| compound | symmetry | functional | result |
|---|---|---|---|
| RbHoSnTe₃ | P2₁/m | r2SCAN+rVV10 | shortest Sn–Te bond length 2.84 Å; shortest Ho–Te bond length 3.02 Å; shortest Rb–Te bond length 3.61 Å |
| antiperovskite Er₃AlC | - | r²SCAN | shortest Er–C bond length 2.40 Å; shortest Er–Al bond length 3.40 Å |
| SmRh2Ge2 | I4/mmm | r²SCAN | shortest Rh–Ge bond length 2.45 Å; shortest Sm–Ge bond length 3.19 Å |
| K₂Cu₂PuSe₄ | C2/m | r2SCAN+rVV10 | shortest Cu–Se bond length 2.44 Å; shortest Pu–Se bond length 2.83 Å; shortest K–Se bond length 3.27 Å |
| ZrRhCu | Imm2 | r²SCAN | shortest Zr–Cu bond length 2.74 Å; shortest Zr–Rh bond length 2.75 Å |
| Ba₂PdSn₆ | P3̄m1 | r²SCAN | shortest Pd–Sn bond length 2.76 Å; shortest Ba–Sn bond length 3.62 Å |
| Sc₆Ni₂Ge | Immm | r²SCAN | dNN(Ni–Ni) 2.42 Å; shortest Sc–Ni bond length 2.50 Å; shortest Sc–Ge bond length 2.78 Å |
| C₂₂H₂₆Br₂CuN₂O₄ | P1̄ | r2SCAN+rVV10 | shortest H–O bond length 0.99 Å; shortest H–C bond length 1.08 Å; shortest N–C bond length 1.29 Å; shortest C–O bond length 1.30 Å; dNN(C–C) 1.38 Å; shortest Cu–O bond length 1.90 Å |
| TbReB₄ | Pbam | r²SCAN | dNN(B–B) 1.74 Å; shortest Re–B bond length 2.32 Å; shortest Tb–B bond length 2.67 Å |
| C₇H₁₃IO₅ | C2 | r2SCAN+rVV10 | shortest H–O bond length 0.98 Å; shortest C–H bond length 1.08 Å; dNN(C–C) 1.33 Å; shortest C–O bond length 1.41 Å; shortest C–I bond length 2.11 Å |
| Pd₂AuAl₂ | P4/mbm | r²SCAN | shortest Pd–Al bond length 2.56 Å; shortest Au–Al bond length 2.74 Å |
| Sc₂TaC₃ | C2/m | r²SCAN | shortest Ta–C bond length 2.21 Å; shortest Sc–C bond length 2.27 Å |
| Ce₂HfTiN₅ | Cmc2₁ | r²SCAN | shortest Ti–N bond length 1.91 Å; shortest Hf–N bond length 2.15 Å; shortest Ce–N bond length 2.31 Å |
| Ti₃In | Pm3̄m | r²SCAN | shortest Ti–In bond length 2.98 Å; dNN(Ti–Ti) 2.98 Å |
| DyGa₃ | Pm3̄m | r²SCAN | shortest Dy–Ga bond length 2.99 Å |
| VOF2 | P31 | r2SCAN+U | shortest V–O bond length 1.62 Å; shortest V–F bond length 1.90 Å |
| SrCaMnTiO₆ | P4mm | r2SCAN+U | shortest Mn–O bond length 1.86 Å; shortest Ti–O bond length 1.90 Å; shortest Ca–O bond length 2.59 Å; shortest Sr–O bond length 2.71 Å |
| Sr₃GaAl | Pmmn | r²SCAN | shortest Ga–Al bond length 2.52 Å; shortest Sr–Ga bond length 3.30 Å; shortest Sr–Al bond length 3.38 Å |
| La₂Rh₂Sn | C2/c | r²SCAN | dNN(Rh–Rh) 2.70 Å; shortest Rh–Sn bond length 2.74 Å; shortest La–Rh bond length 2.94 Å |
| Cs₂KUCl₆ | Fm3̄m | r2SCAN+U | shortest U–Cl bond length 2.75 Å; shortest K–Cl bond length 2.97 Å; shortest Cs–Cl bond length 4.04 Å |
| Sr₂RhPd₃Sn₄ | P4̄m2 | r²SCAN | shortest Pd–Sn bond length 2.65 Å; shortest Rh–Sn bond length 2.65 Å; shortest Sr–Pd bond length 3.48 Å |
| CeNiBeSi₂ | I4̄m2 | r²SCAN | shortest Be–Si bond length 2.32 Å; shortest Ni–Si bond length 2.32 Å; shortest Ce–Si bond length 3.07 Å |
| ScZrAu | Pnma | r²SCAN | shortest Zr–Au bond length 2.75 Å; shortest Sc–Au bond length 2.85 Å |
| PdSn6Bi2 | P-62m | r2SCAN+rVV10 | shortest Pd–Sn bond length 2.84 Å; shortest Sn–Bi bond length 3.21 Å |
| Cd₂MnS₃ | Cm | r²SCAN | shortest Mn–S bond length 2.42 Å; shortest Cd–S bond length 2.52 Å |
| ZnBeS2 | R3m | r²SCAN | shortest Be–S bond length 2.09 Å; shortest Zn–S bond length 2.28 Å |
| Zn₂Ga₅Al | Immm | r²SCAN | dNN(Ga–Ga) 2.84 Å; shortest Zn–Al bond length 2.84 Å; shortest Zn–Ga bond length 2.84 Å |
| CoTi₂S₄ | Fd3̄m | r²SCAN | shortest Co–S bond length 2.25 Å; shortest Ti–S bond length 2.47 Å |
| BaPtAuBiSb | P21/m | r2SCAN+rVV10 | shortest Pt–Sb bond length 2.61 Å; shortest Pt–Bi bond length 2.80 Å; shortest Au–Sb bond length 2.84 Å; shortest Ba–Au bond length 3.53 Å |
| HfCl₂F₂ | P2/c | r2SCAN+rVV10 | shortest Hf–F bond length 2.03 Å; shortest Hf–Cl bond length 2.31 Å |
| AuSb₂P | Cm | r²SCAN | shortest Au–P bond length 2.52 Å; shortest Sb–P bond length 2.58 Å; shortest Au–Sb bond length 2.77 Å |
| Fr₂NaEuF₆ | Fm3̄m | r²SCAN | shortest Eu–F bond length 2.24 Å; shortest Na–F bond length 2.37 Å; shortest Fr–F bond length 3.26 Å |